Simulation summary

Formula & Space group & System & Theory & Calculated band gap [eV] \\
\hline
CdAu$_{2}$SiSe$_{4}$ & I$\bar{4}$2m & same cell size and shape as Ag$_{2}$CdSiSe$_{4}$ & hybrid DFT (HSE06) & 0.43 \\